Simulation summary

| Crystal | Symmetry | Case | Functional | Remark | Surface energy [J/m²] |
|---|---|---|---|---|---|
| CsCu2NbO4 | I4/mcm | (310) face | DFT-r2SCAN | - | 0.0 |
| AcSi2 | P6/mmm | (11-22) surface | DFT-PBEsol | - | 0.8 |
| PdCd15Ge8Si8P32 | I-4 | (103) surface | DFT-r2SCAN | may be polar | 0.8 |
| ScZr2TaSnC3 | P63mc | (10-11) face | DFT-r2SCAN | - | 1.9 |